DFT results

## Cu2Ag2TiTe4 (space group C2)
optB88-vdW results
formation energy referenced to the I4̄2m phases of Cu₄TiTe₄ and Ag₄TiTe₄: -0.258 meV/atom